{"formula": "MoO2Br2* → MoO2Br* + Br* on Mo(110) precovered with 10.7 NH/nm²", "case": "1.12 nm² surface supercell", "xc": "harmonic transition-state theory on RPBE//rev-vdW-DF2", "remark": "the barrier may be far too high, as the path may not begin at the reactant's lowest pose; the saddle has no imaginary mode on a rigid slab; the layer rearranges into a higher form than its reference, and a lower one may exist; may be too fast, as any rise to the separated fragments isn't counted", "log10 of the reactive sticking probability at 300 °C, assuming no blocking by the layer": -9.5}